Calculated properties

KCu2VS4 (space group Ama2, no. 40) was studied in r²SCAN (remark: signs depend on the cell's orientation), where its electro-optic tensor element r23 equals 1.70 pm/V, its electro-optic tensor element r33 equals 1.59 pm/V, its electro-optic tensor element r42 equals 1.54 pm/V, its electro-optic tensor element r51 equals -1.46 pm/V and its electro-optic tensor element r13 equals 0.13 pm/V.